Ga₂SeSTe (space group No. 9) by LDA -> strong-absorption edge at α = 10 × 10⁴ cm⁻¹ 2.394 eV, reflectivity R(λ = 589 nm) 29.86 %, refractive index n (λ = 589 nm) 3.377, extinction coefficient κ (λ = 589 nm) 0.317, refractive index n (λ = 193 nm) 1.759, extinction coefficient κ (λ = 193 nm) 1.971
zinc tantalate (space group P4<sub>2</sub>/mnm, No. 136), (100) plane strained biaxially by +1.5% by TASK -> strong-absorption edge at α = 10 × 10⁴ cm⁻¹ 4.520 eV, reflectivity R(λ = 589 nm) 13.80 %, refractive index n (λ = 589 nm) 2.182, extinction coefficient κ (λ = 589 nm) 0.000, refractive index n (λ = 193 nm) 2.148, extinction coefficient κ (λ = 193 nm) 1.593